Calculated properties

rubidium silver niobium oxide Rb₂AgNbO₄ [I4̄2m, #121]; LDA (remark: doubtful: it includes the strain energy of another functional's geometry); formation enthalpy -2.0 eV/atom
sodium niobium telluride NaNbTe₂ [P6̄m2, #187]; RPA@r2SCAN; formation enthalpy -0.8 eV/atom
AuCu2Sn [P3m1]; LDA (remark: doubtful: it includes the strain energy of another functional's geometry); formation enthalpy 0.2 eV/atom
TlSeS [P2₁/c, #14]; PET-OMat-S (machine-learned potential); formation enthalpy 0.0 eV/atom
Sn-Cu-In compound Sn₂CuIn [P4/mmm, #123]; LDA; formation enthalpy 0.2 eV/atom
Sr-Au-Ga compound Sr₄AuGa [P4/mmm, #123]; HSE06; formation enthalpy -0.4 eV/atom
CsBaN₃O₆ [R3, #146]; r2SCAN; formation enthalpy -1.1 eV/atom
SrGa2Ge2 [P-3m1]; LDA; formation enthalpy -0.4 eV/atom
ZrVNi2Ge4 [P4mm]; LDA (remark: doubtful: it includes the strain energy of another functional's geometry); formation enthalpy -0.5 eV/atom
magnesium tin lead arsenide Mg₂SnPb₃As₄ [Pm, #6]; r2SCAN; formation enthalpy -0.3 eV/atom
Be₂Pb₃S₃Se₂ [R3̄m, #166]; r2SCAN; formation enthalpy -0.4 eV/atom
TiWS₂Se₂ [Cm, #8]; SCAN+rVV10 (remark: doubtful: it includes the strain energy of another functional's geometry); formation enthalpy -0.9 eV/atom
Zr-In-Ga compound ZrIn₂Ga [P4/mmm, #123]; optB86b-vdW; formation enthalpy -0.3 eV/atom
Ru-Ni-Al compound RuNi₃Al₄ [P4/mmm, #123]; MACE-MPA-0 (machine-learned potential); formation enthalpy -0.7 eV/atom
rubidium gold fluoride Rb₂AuF [R3̄m, #166]; RPA@r2SCAN; formation enthalpy -1.5 eV/atom
Ca₂BiIO₆ [R3, #146]; PBEsol (remark: doubtful: two programs disagree under PBEsol); formation enthalpy -1.7 eV/atom